Formula, Symmetry, Case, observed, Method, Remark, Result
M'-lutetium tantalate, P2/c, -, -, HSE, -, computed smallest direct gap 6.027 eV
AuAlS2, P2/c, uniaxial strain ε = +1.5% along [001], -, DD-PBE0, -, computed smallest direct gap 2.257 eV
Sr2YAgF8, I4/mmm, -, -, HSE, -, computed smallest direct gap 5.433 eV
Hf5ZrO6, P-6, +4.5% [1-100]/[0001] shear strain, -, HISS, doubtful, computed smallest direct gap 0.292 eV
zincblende zinc selenide, -, -, "band gap 2.58 eV (sphalerite, at Γ)", vdW-DF-C09, -, computed smallest direct gap 1.299 eV
β-BaZrP2O8, -, -, -, HSE, doubtful: two programs disagree under PBEsol, computed smallest direct gap 5.864 eV
chalcopyrite silver gallium selenide, -, -, "band gap 1.8 eV (chalcopyrite, 298 K, direct)", HSE, -, computed smallest direct gap 1.421 eV
NS2O, P-1, at 6 GPa, -, HSE06+D3(BJ), -, computed smallest direct gap 3.007 eV
Ga2Al3As4P, R3m, -, -, HISS, -, computed smallest direct gap 2.482 eV
Cd3AsClI2, Pm, -, -, HSE, -, computed smallest direct gap 1.592 eV
GaAlB2Sb4, Cm, -, -, HSE, -, computed smallest direct gap 0.809 eV
ScGa2AlO6, R-3, -, -, WC, -, computed smallest direct gap 3.915 eV
In2GeTe, I-42d, +0.8% (001) biaxial strain, -, HISS, -, computed smallest direct gap 0.766 eV; strain energy 0.880 meV atom⁻¹; direction-averaged in-plane stress σ_ip (positive for tension) 0.541 GPa
Ca8N2Bi2TeSe, Amm2, -, -, r2SCAN0, -, computed smallest direct gap 2.726 eV
ScBS3, C2/m, -, -, GW (G0W0@HSE06), -, computed smallest direct gap 2.786 eV
Cs2Sn2O3, R-3m, -, -, HSE, -, computed smallest direct gap 1.712 eV; harmonic mean of the directional hole effective masses 0.272 mₑ